Simulation summary

Y2Co2In (Cmmm), (001) surface, ending in half a plane of Y over Co2In by r2SCAN => isotropic surface stress f (tensile positive) 0.4 N/m
InGaZnO4 (P2/m), N_O-Sn_Ga associate, chemically ordered alloy by PBE0 (remark: the host may rearrange around N_O–Sn_Ga(+3)) => ε(3+/1+) − Ev 0.85 eV
Th2H2SeS2 (R-3m) by HSE06 => calculated electronic band gap of a single layer 3.63 eV
IrPTe (Pbca), Se_P, at the allowed chemical potentials that minimize its formation energy by r2SCAN with HSE06 band edges (remark: further charges may be stable) => defect formation energy at the valence band maximum (q = +1) -0.23 eV, defect formation energy at the valence band maximum (q = 0) 1.27 eV
BaWO4 (P21/c), (010) surface, ending in half a plane of O over half a plane of O, O, O, BaW, half a plane of O and O, from the bulk band edges by r2SCAN => ionization potential 6.81 eV
(241) CsCdAuS2 surface (Cmme), top layer S, then Cs by r2SCAN+rVV10 => isotropic surface stress f (tensile positive) 0.4 N/m
Rb2CdP2O7 (P21/c), neutral V_Cd, Cd-rich limit by r2SCAN => formation enthalpy 6.40 eV
YB4 (P4/mbm), (221) surface, ending in half a plane of B over Y by r2SCAN => surface relaxation Δz of the outer B atoms (relative to the slab center, outward positive) -0.66 Å
Ho5Ge3C (P63/mcm), (10-11) surface, ending in Ho over HoGe by r2SCAN => work function φ 2.99 eV
MgCd3O4 (Pmmm), In_Cd, Wyckoff 2t, x = 0.5, y = 0.5, z = 0.24, growth conditions most favourable to this defect by r2SCAN with HSE06 band edges (remark: further charges may be stable; Its formation energy is below zero at every Fermi level, so either the crystal takes up this defect in bulk, or a competing phase that would limit it isn't listed) => defect formation energy at the valence band maximum (q = +1) -2.12 eV, defect formation energy at the valence band maximum (q = 0) -0.83 eV
ZrMnSi (Pnma), (001) surface, ending in Zr over Si by r2SCAN => surface relaxation Δz of the outer Zr atoms (relative to the slab center, outward positive) -0.13 Å
(010) V2Se9 surface (C2/c), top layer 3 Se, then 2 Se, from the bulk band edges by HSE06 => E_vac − E_CBM 3.99 eV